First-principles data

According to optB88-vdW//rev-vdW-DF2, the reaction Al(C2H5)2(acac)* → Al(C2H5)(acac)* + C2H5* on Al/Ir-terminated IrAl(110) (acac: acetylacetonate) (remark: this method puts whole depositions too far uphill; a bond is so stretched that an adsorbate may be little more than its pieces) has a ΔE_rxn (species adsorbed separately) of -0.81 eV.
At the rev-vdW-DF2 level, the surface dissociation step CH3C* + * → CH2C* + H* on Ni/Si-terminated NiSi(111) (remark: not checked against measurements) shows a ΔE_rxn (species adsorbed separately) of -0.26 eV.
At the RPBE//rev-vdW-DF2 level, the reaction Ta((CH3)3CN)(NH3)* → Ta((CH3)3CNH)(NH2)* on N-terminated ε-TaN(10-11) (remark: this method puts whole depositions too far uphill) shows a ΔE_rxn (species adsorbed separately) of -0.65 eV.
At the RPBE//r²SCAN+rVV10 level, the reaction HfCp(OMe)3 → C8H13HfO3* + H* (by C-H scission; HfCp(OMe)3 = (cyclopentadienyl)trimethoxohafnium) on clean (0001) facet of Ru (1.01 nm² supercell) (remark: not checked against measurements) shows a ΔE, separated reactants → adsorbed products of 0.83 eV.